DFT results

Q: What does r2SCAN+rVV10 give for Cr2Rb2Se6Ti [C2/m]?
A: The effective electron mass in the a direction is 1.7 m0, the electron mass parallel to the b-axis is 1.8 m0 and the effective electron mass along c* is 12 m0.

Q: What does r2SCAN give for SrSF [Cmce]?
A: The electron mass parallel to the c-axis is 0.48 m0 and the electron mass parallel to the b-axis is 0.48 m0.

Q: What does r2SCAN give for F8Sr2Zr [I-42m]?
A: The in-plane (ab) electron effective mass is 8.4 m0 and the electron mass parallel to the c-axis is 7.2 m0.

Q: What does r2SCAN+U give for Ca2O6ScU [P2_1/c]?
A: The electron effective mass at 7° from the normal to the ab plane is 1.6 m0, the electron mass parallel to the b-axis is 2.0 m0 and the electron effective mass in a direction tilted 7 degrees from the a axis is 2.4 m0.

Q: What does r2SCAN+rVV10 give for C22H16Cd2N6O8 [P-1]?
A: The electron effective mass in a direction tilted 7 degrees from the a axis is 5.3 m0, the electron effective mass at 9° from the normal to the ac plane is 12 m0 and the electron effective mass at 7° from the normal to the ab plane is 28 m0.

Q: What does r2SCAN+rVV10 give for K2PuTe4Y [P2/m]?
A: The electron effective mass along a direction 19° from [101] is 15 m0 and the electron mass parallel to the b-axis is 21 m0.

Task: estimate the r2SCAN+U+rVV10 result for Br8CsFe2Mn [Cm].
Answer: electron mass parallel to the b-axis 2.7 m0 and effective electron mass in the a direction 16 m0

Task: estimate the r2SCAN+rVV10 result for Cl4Cs2I2Ta [I4/mmm].
Answer: in-plane (ab) electron effective mass 2.8 m0 and electron mass parallel to the c-axis 1.4 m0